DFT results

r2SCAN+rVV10 gives a freestanding (001)-oriented ZrO₂ thin film 6 cation layers thick, cut from the ferroelectric orthorhombic Pca2_1 phase (polar c axis, Cl⁻ adsorption on the positive face and H⁺ adsorption on the negative face, 1 of each per 27 Å² surface cell) (remark: not checked against measurements) a mean cation Bader charge in cation layer 1 (counted from the polarization's positive face) of 2.61 e, a mean cation Bader charge in cation layer 2 (counted from the polarization's positive face) of 2.68 e, a mean cation Bader charge in cation layer 3 (counted from the polarization's positive face) of 2.68 e, a mean cation Bader charge in cation layer 4 (counted from the polarization's positive face) of 2.68 e, a mean cation Bader charge in cation layer 5 (counted from the polarization's positive face) of 2.68 e and a mean cation Bader charge in cation layer 6 (counted from the polarization's positive face) of 2.63 e. r2SCAN+rVV10 predicts that a freestanding (001)-oriented Hf₀.₅Zr₀.₅O₂ thin film 2 cation layers thick, cut from the ferroelectric orthorhombic Pca2_1 phase (c-axis bulk polarization, alternating hafnium and zirconium planes, uncovered surfaces, face polarity assigned as cut) (remark: not checked against measurements; the film left that phase as it relaxed, and what it became depends on the search) has a mean cation Bader charge in cation layer 1 (counted from the polarization's positive face) of 2.59 e and a mean cation Bader charge in cation layer 2 (counted from the polarization's positive face) of 2.59 e. r2SCAN+rVV10 gives an unsupported (100) nanosheet comprising 6 cationic layers of m-HfO₂ (P21/c) (surface peroxide formed by adding 2 O to each face of the 27 Å² cell) (remark: not checked against measurements) a mean cation Bader charge in cation layer 1 (counted from the surface, mean of both faces) of 2.59 e, a mean cation Bader charge in cation layer 2 (counted from the surface, mean of both faces) of 2.65 e and a mean cation Bader charge in cation layer 3 (counted from the surface, mean of both faces) of 2.65 e.